Computed values

formula; space group; theory; result
orthorhombic LiVO5Te; P212121; r²SCAN; "average volume of lithium atoms by Bader partitioning 3.2 Å3; average volume of vanadium atoms by Bader partitioning 7.2 Å3; average volume of tellurium atoms by Bader partitioning 17.2 Å3; average volume of oxygen atoms by Bader partitioning 14.9 Å3"
melilite-type MgEu2Si2O7; -; r²SCAN; "average volume of europium atoms by Bader partitioning 18.8 Å3; average volume of magnesium atoms by Bader partitioning 5.0 Å3; average volume of silicon atoms by Bader partitioning 2.9 Å3; average volume of oxygen atoms by Bader partitioning 16.6 Å3"
triclinic PaFe2CdO6; P1; r²SCAN+U; "average volume of cadmium atoms by Bader partitioning 14.3 Å3; average volume of iron atoms by Bader partitioning 8.7 Å3; average volume of protactinium atoms by Bader partitioning 16.0 Å3; average volume of oxygen atoms by Bader partitioning 12.7 Å3"
monoclinic C6H6BrFeNO3S2; P21/c; r²SCAN+rVV10; "average volume of nitrogen atoms by Bader partitioning 10.7 Å3; average volume of hydrogen atoms by Bader partitioning 6.5 Å3; average volume of iron atoms by Bader partitioning 8.5 Å3; average volume of carbon atoms by Bader partitioning 9.3 Å3; average volume of oxygen atoms by Bader partitioning 19.5 Å3; average volume of sulfur atoms by Bader partitioning 26.9 Å3"
rhombohedral AgCu2PdSc4; R-3m; r²SCAN; "average volume of scandium atoms by Bader partitioning 11.5 Å3; average volume of palladium atoms by Bader partitioning 27.3 Å3; average volume of copper atoms by Bader partitioning 22.0 Å3; average volume of silver atoms by Bader partitioning 26.2 Å3"
hydrodresserite (BaAl2(CO3)2(OH)4·3H2O); -; r²SCAN+rVV10; "average volume of barium atoms by Bader partitioning 23.9 Å3; average volume of aluminum atoms by Bader partitioning 3.1 Å3; average volume of hydrogen atoms by Bader partitioning 1.7 Å3; average volume of carbon atoms by Bader partitioning 3.0 Å3; average volume of oxygen atoms by Bader partitioning 14.8 Å3"
Mg2Ni21P6; Fm-3m; r²SCAN; "average volume of magnesium atoms by Bader partitioning 5.6 Å3; average volume of nickel atoms by Bader partitioning 11.8 Å3; average volume of phosphorus atoms by Bader partitioning 11.7 Å3"
orthorhombic RhErB4; Pbam; r²SCAN; "average volume of erbium atoms by Bader partitioning 12.8 Å3; average volume of rhodium atoms by Bader partitioning 14.1 Å3; average volume of boron atoms by Bader partitioning 8.3 Å3"
tetragonal Ru3CrNb4; P4/mmm; r²SCAN; "average volume of niobium atoms by Bader partitioning 13.8 Å3; average volume of chromium atoms by Bader partitioning 13.3 Å3; average volume of ruthenium atoms by Bader partitioning 18.5 Å3"
orthorhombic Ag4Mg3Ca2; Cmce; r²SCAN; "average volume of calcium atoms by Bader partitioning 15.6 Å3; average volume of magnesium atoms by Bader partitioning 8.9 Å3; average volume of silver atoms by Bader partitioning 36.0 Å3"
cubic perovskite strontium stannate; -; r²SCAN; "average volume of strontium atoms by Bader partitioning 16.8 Å3; average volume of tin atoms by Bader partitioning 9.1 Å3; average volume of oxygen atoms by Bader partitioning 13.7 Å3"
orthorhombic Cu5SrGe2; Immm; r²SCAN; "average volume of strontium atoms by Bader partitioning 17.7 Å3; average volume of copper atoms by Bader partitioning 14.8 Å3; average volume of germanium atoms by Bader partitioning 18.8 Å3"
rhombohedral AuSbS2; R-3m; r²SCAN+rVV10; "average volume of gold atoms by Bader partitioning 32.5 Å3; average volume of antimony atoms by Bader partitioning 20.2 Å3; average volume of sulfur atoms by Bader partitioning 25.9 Å3"
monoclinic Dy2Te4O11; C2/c; r²SCAN; "average volume of dysprosium atoms by Bader partitioning 12.9 Å3; average volume of tellurium atoms by Bader partitioning 17.4 Å3; average volume of oxygen atoms by Bader partitioning 13.7 Å3"
VTeSe4; P-1; r²SCAN+rVV10; "average volume of vanadium atoms by Bader partitioning 9.4 Å3; average volume of tellurium atoms by Bader partitioning 35.5 Å3; average volume of selenium atoms by Bader partitioning 26.2 Å3"
Mg2Ag4Zn; Cmmm; r²SCAN; "average volume of magnesium atoms by Bader partitioning 7.2 Å3; average volume of silver atoms by Bader partitioning 24.8 Å3; average volume of zinc atoms by Bader partitioning 15.8 Å3"